DFT results

LDA predicts that In2Ge4O11 in P-1 has a computed bandgap of 0.93 eV.